Task: estimate the DFT-PBEsol result for trigonal ordered Al₂.₅Ga₀.₅N₂P (P31m).
Answer: electron effective mass 0.21 m₀

Task: estimate the PBE+D3 result for the point defect Na_Lu⁰ in tetragonal LuNaSSe (I4₁md) (32-atom cell, from the pure elements) (remark: doubtful: it includes the strain energy of another functional's geometry).
Answer: formation enthalpy 5.1 eV

Measurements on NbCo3 (phase not stated) find a formation enthalpy of -14.1 kcal/mol (298 K).
Q: What does DFT-PBE give for L12 NbCo3 (Pm-3m) (remark: doubtful: it includes the strain energy of another functional's geometry)?
A: The enthalpy of formation is -0.2 eV atom⁻¹.

Task: estimate the PBE+D3(BJ) result for the point defect In_Ga⁰ in trigonal ordered In₀.₇₅Ga₀.₂₅Te₀.₂₅Se₀.₇₅ (P3m1) (32-atom cell, from the pure elements).
Answer: formation enthalpy 0.2 eV

Q: What does r2SCAN+D3(BJ) give for the point defect As_Te (site 3 of 9) in triclinic Bi₂Sb₄Te₉ (P1) (1 in 18)?
A: The lattice constant a is 4.281 Å, the lattice parameter b is 10.62 Å, the cell parameter along the c axis is 11.34 Å, the mean dopant–neighbour distance over the 6 closest atoms is 3.011 Å and the relative variation of the volume per atom is -2.108 %.

Q: What does HSE06@PBE give for the (010) surface of YAl3N4 (Cm) (6.6 Å film)?
A: The electron affinity (EA) is 2.1 eV.

Task: estimate the DFT-PBEsol result for monoclinic HfTi₂NbN₄ (C2/m).
Answer: lattice constant a 10.13 Å, lattice parameter b 3.051 Å, cell parameter along the c axis 5.340 Å, density 8.645 g/cm3, mean NN distance 2.117 Å and lattice angle β of the conventional cell 100.2 degrees

Task: estimate the rev-vdW-DF2 result for CdMnCl4 (P2/m) (remark: doubtful).
Answer: hole effective mass mh* harmonically averaged over directions 1.988 m₀